Calculated properties

According to hybrid DFT (HSE06), HfPt2Zn (space group P4/mmm) (remark: doubtful) has a mean Fermi velocity of 7.368 10⁵ m/s. At the hybrid DFT (HSE06) level, MgRh2In (space group Fm-3m, cubic) (remark: doubtful) shows a mean Fermi velocity of 8.929 10⁵ m/s. At the DFT-LDA level, Zr2ReRh (space group P4/mmm, tetragonal) (on the lattice of Zr2FeRh) (remark: doubtful) shows a mean Fermi velocity of 4.520 10⁵ m/s. At the mBEEF level, CaYGaSi (space group Amm2, orthorhombic) (remark: doubtful) shows a mean Fermi velocity of 2.843 10⁵ m/s.